DFT results

At the DFT-HSE06 level, rhombohedral AgTi2(AsO4)3 in R-3c shows a theoretical band gap of 3.56 eV.